the reaction H2O* → OH* + H* on Mo(321) precovered with 2.4 (Cp) per nm², 1.67 nm² cell | r2SCAN+rVV10//rev-vdW-DF2 (remark: the same calculation in rev-vdW-DF2 missed its lab check on clean surfaces' barriers; the layer has a lower arrangement that the search missed; the clean surface's cell may differ in width) | change in transition-state energy from the clean surface, with both energies relative to the gas 0.29 eV